{"formula": "sample 1 of the contact of amorphous Mo0.33Si0.67 on silicon with Si replaced by Al at plane 2, site 1 (4 Si neighbours)", "xc": "r2SCAN (VASP, relaxed)", "ΔE_seg (bulk reference) [eV]": -0.73, "n-SBH change [eV]": 0.257, "volume increase due to the dopant [Å^3]": 2.04}
{"formula": "O/Ag(111) after exposure to 30 L of O2 at 400 K", "xc": "kinetic Monte Carlo on the mean of r2SCAN and BEEF-vdW", "remark": "a saddle wasn't confirmed", "oxygen coverage [ML]": 0.00}
{"formula": "O2 interacting with the -3%-strained Re(0001) slab carrying 1/2 ML of chemisorbed oxygen", "xc": "PET-MAD (a learned potential)", "Ea for O2 dissociation [eV]": 0.00, "dissociative adsorption energy of O2 [eV]": -7.82}
{"formula": "H2(H3C)Si-OSiF3", "xc": "OrbMol (a learned potential, on PBE0 structures)", "Si-O bond energy [eV]": 6.049, "F-atom reaction energy [eV]": -0.369}
{"formula": "P for Ge in plane 3 (site 4, with 3 Ge and 1 Si as neighbours) at a contact of amorphous Ti0.50(Si,Ge)0.50 on Si0.5Ge0.5, sample 4", "xc": "DFT-r2SCAN", "volume increase due to the dopant [Å^3]": -0.877, "energy retained once the dopant has been removed [eV]": 9e-05, "magnitude of the volume change remaining once the dopant is removed [Å^3]": 0.59}
{"formula": "Si⁰–Si²⁺–O pathway for silicon migration (entry 9, Si–Si distance of 2.35 Å and Si–O–Si angle of 130°) in model A of the interface between (111) silicon and SiO2", "xc": "PET-MAD (a learned potential)", "defect formation energy relative to the atom in c-Si [eV]": 3.19, "E_final − E_initial for the jump [eV]": -0.178}
{"formula": "Σ19(331) Cu grain boundary with C at interstitial site 1 and S at the tight substitutional site in a 2-fold supercell", "xc": "PET-MAD (a learned potential)", "E_seg per defect [eV]": -0.449, "excess volume per unit area [angstrom]": 0.904}
{"formula": "a Σ5(210) grain boundary in Cu with S for its roomy atom and S for its tight atom", "xc": "LDA (SIESTA, on a learned potential's structure, single-ζ)", "specific GB resistivity γ [fΩ m²]": 2.785}
{"formula": "2-fold supercell of the (10-11) ruthenium grain boundary with carbon occupying interstice 1", "xc": "r2SCAN (CP2K, on a learned potential's structure)", "specific GB resistivity γ [fΩ m²]": 0.5386}
{"formula": "C migration along the Si⁰–Si²⁺–NH path (NH replacing O) at the Si(001)/SiO2 interface (model A, entry 66, Si–Si = 2.33 Å, Si–O–Si = 161°)", "xc": "PET-MAD (a learned potential)", "E_final − E_initial for the jump [eV]": 1.58, "diffusion barrier [eV]": 1.73}
{"formula": "O on the Os(0001)-supported Pt monolayer with an interlayer of Ir (slab strained by +2.7%)", "xc": "PET-MAD (a learned potential)", "ΔE_ads(O, θ = 1/4 ML) [eV]": -1.99, "differential adsorption energy of oxygen on going from 1/4 to 1/2 monolayer [eV]": -1.38, "differential Ead of O (θ from 1/2 to 1 ML) [eV]": -0.308, "perpendicular O vibrational frequency at 1/4 ML [cm^-1]": 439}
{"formula": "Pb atom jumping along Si(0)–Si(III)–O in Si(001)/SiO2 interface model A (entry 2, Si–Si = 2.33 Å, Si–O–Si = 124°) at strain ε = +3.0%", "xc": "PET-MAD (a learned potential)", "defect formation energy relative to the atom in c-Si [eV]": 2.41, "E_final − E_initial for the jump [eV]": 0.354}
{"formula": "P substituting for Si on the film side of the interface between Si and amorphous Ti0.50Si0.50 (sample 14, site 11, coordinated by 8 Ti and 1 Si)", "xc": "HSE06 with spin–orbit coupling", "ΔE_seg (bulk reference) [eV]": -1.35, "n-SBH change [eV]": -0.0231}
{"formula": "second structural variant of the Σ3(111) GB in Mo", "xc": "DFT-r2SCAN", "EGB [J/m2]": 2.37, "excess volume per unit area [angstrom]": 0.300, "specific GB resistivity γ [fΩ m²]": 0.9233}
{"formula": "Ge hopping along O-Si⁴⁺-O in amorphous SiO2 with an oxygen vacancy (around 138: Si-O-Si 167° and 132°) at +4.0% strain", "xc": "PET-MAD (a learned potential)", "defect formation energy relative to the atom in c-Si [eV]": 2.49, "E_final − E_initial for the jump [eV]": 0.243}
{"formula": "Al in a void of the film (site 1, with no as neighbours) at a contact of amorphous Ti0.50(Si,Ge)0.50 on Si0.5Ge0.5, sample 17", "xc": "PET-MAD (a learned potential, unrelaxed)", "ΔE_seg (bulk reference) [eV]": 0.566}
{"formula": "W Σ13(510) GB (structure 2) with one S interstitial at site 1", "xc": "PET-MAD (a learned potential)", "E_seg per defect [eV]": -3.72, "excess volume per unit area [angstrom]": 0.413}
{"formula": "Sn in a void on the film side of the a-Ti0.50Si0.50/Si interface (sample 1, site 1, coordinated by 1 Ti and 8 Si)", "xc": "a tunnelling model on r2SCAN (VASP, relaxed)", "log base 10 of the area-specific contact resistance in Ω cm²": -9.34}
{"formula": "Se for Si in plane 2 (site 1, with 4 Si as neighbours) at a contact of amorphous Ti0.33Si0.67 on Si, sample 2", "xc": "r2SCAN (VASP, relaxed)", "ΔE_seg (bulk reference) [eV]": -1.59, "n-SBH change [eV]": -0.549, "volume increase due to the dopant [Å^3]": 4.12}
{"formula": "C substituting for Si on the film side of the interface between Si and amorphous Ti0.50Si0.50 (sample 11, site 1, coordinated by 6 Ti and 2 Si)", "xc": "r2SCAN (VASP, relaxed)", "ΔE_seg (bulk reference) [eV]": 0.291, "n-SBH change [eV]": 0.00508, "volume increase due to the dopant [Å^3]": -6.83}
{"formula": "oxygen adsorbed on a single atomic layer of platinum on ruthenium (0001) after a dose of 1000 langmuir of O2 at 250 kelvin", "xc": "PET-MAD (a learned potential)", "ΔE_ads for the last O atoms to adsorb [eV]": -0.785, "average E_ads of O [eV]": -1.13}
{"formula": "O adsorbed on monolayer Re on Ru/Os(0001)", "xc": "PET-MAD (a learned potential)", "ΔE_ads(O, θ = 1/4 ML) [eV]": -4.40, "differential adsorption energy of oxygen on going from 1/4 to 1/2 monolayer [eV]": -4.43, "differential Ead of O (θ from 1/2 to 1 ML) [eV]": -3.80, "perpendicular O vibrational frequency at 1/4 ML [cm^-1]": 524}
{"formula": "oxygen on a monolayer of Pt on Os on Ir(111) at +6% strain", "xc": "PET-MAD (a learned potential)", "ΔE_ads(O, θ = 1/4 ML) [eV]": -1.99, "differential adsorption energy of oxygen on going from 1/4 to 1/2 monolayer [eV]": -1.49, "differential Ead of O (θ from 1/2 to 1 ML) [eV]": -0.441, "perpendicular O vibrational frequency at 1/4 ML [cm^-1]": 365}
{"formula": "In-doped a-Ti0.50(Si,Ge)0.50/Si0.5Ge0.5 contact sample 9 (dopant on Si site 1, plane 3, coordination: 2 Ge + 2 Si)", "xc": "HSE06 with spin–orbit coupling", "ΔE_seg (bulk reference) [eV]": -0.726, "n-SBH change [eV]": 0.541}
{"formula": "Σ5(210) GB of Ir with the loose-site Ir atom replaced by Cl", "xc": "DFT-r2SCAN", "E_seg per defect [eV]": -2.27, "EGB [J/m2]": -0.573, "excess volume per unit area [angstrom]": 1.73, "specific GB resistivity γ [fΩ m²]": 0.8016}
{"formula": "B migration along the Si⁰-Si³⁺-O path at a rough Si(001)/SiO2 interface (entry 19, Si-Si bond length 2.35 Å, Si-O-Si angle 140°)", "xc": "DFT-HSE06", "defect formation energy relative to the atom in c-Si [eV]": 1.88, "E_final − E_initial for the jump [eV]": 1.17, "diffusion barrier [eV]": 2.26}
{"formula": "B-doped a-Ti0.50(Si,Ge)0.50/Si0.5Ge0.5 contact sample 13 (dopant on Si site 1, plane 2, coordination: 1 Ge + 3 Si)", "xc": "r2SCAN (our DFT code, unrelaxed)", "ΔE_seg (bulk reference) [eV]": -0.131, "n-SBH change [eV]": 0.253}
{"formula": "S_Si impurity at film site 1 in wide sample 1 of the Si/a-Ti0.50Si0.50 interface (local coordination 4 Ti + 3 Si)", "xc": "HSE06 with spin–orbit coupling", "ΔE_seg (bulk reference) [eV]": -2.37, "n-SBH change [eV]": 0.0897}
{"formula": "Si hopping along Si¹⁺-O-Sn(for Si⁴⁺) at a Si(110)/SiO2 interface, model D (across 16: Si-O-Si 140°)", "xc": "PET-MAD (a learned potential)", "defect formation energy relative to the atom in c-Si [eV]": 1.85, "E_final − E_initial for the jump [eV]": 0.872}
{"formula": "C-doped W Σ11(332) GB (interstitial site 1)", "xc": "PET-MAD (a learned potential)", "E_seg per defect [eV]": -2.68, "EGB [J/m2]": 0.528, "excess volume per unit area [angstrom]": 0.402}
{"formula": "Ba migrating via a 119° Si⁴⁺-O-Si⁴⁺ linkage (across linkage 1) in model A of the amorphous SiO2 network", "xc": "PET-MAD (a learned potential)", "defect formation energy relative to the atom in c-Si [eV]": -6.66, "E_final − E_initial for the jump [eV]": 2.74}
{"formula": "Σ17(410) grain boundary in Cu with C in hole 1 and O for its roomy atom", "xc": "PET-MAD (a learned potential)", "E_seg per defect [eV]": -0.6, "excess volume per unit area [angstrom]": 0.909}